- orthorhombic IInPbSe in Pmmn: r²SCAN+rVV10 average volume per atom 32.0 A^3/atom
- ScTi3S4 in P-6m2: r2SCAN meta-GGA average volume per atom 15.6 A^3/atom
- cubic FeIr in Pm$\bar{3}$m: r2SCAN meta-GGA average volume per atom 13.3 A^3/atom
- monoclinic Hg$_{2}$O$_{7}$S$_{2}$ in C2: r²SCAN+D4 average volume per atom 14.5 A^3/atom